DFT results

rVV10 run on Sr2MgCu (P4mm) finished: theoretical band gap = 0.0 eV
r2SCAN run on VCo₃Al₂ (P4/mmm, No. 123) finished: volume = 12 Å³ per atom
HSE06 run on SrLuAgSe₃ (Cmcm, No. 63) finished: theoretical band gap = 2.2 eV
TPSS run on TiPt₂Se₅Te (Cm, No. 8), at 6 GPa finished: density of states within about 0.2 eV of the Fermi level = 0.196 states/eV per atom
PBEsol+SOC run on La₂AlCd (P4/mmm, No. 123) finished: density of states within about 0.2 eV of the Fermi level = 0.904 states/eV per atom, mean Fermi velocity = 2.727 10⁵ m/s
optPBE-vdW run on BaSr₃Ni₄Si₄ (I4mm, No. 107) finished: density of states within about 0.4 eV of the Fermi level = 0.708 states/eV per atom
HSE06 run on Nb2VRh (P4/mmm) (remark: without LO-TO splitting) finished: highest zone-center phonon = 293 cm⁻¹
PBEsol run on FrLuSe2 (R-3m) finished: static dielectric constant = 14